Calculated properties

compound; functional; energy of formation [eV per atom]; experiment
cubic cadmium fluoride; PBE+D3(BJ); -2.2; formation enthalpy = -700.4 kJ/mol, or -2.42 eV/atom (298 K, fluorine bomb calorimetry)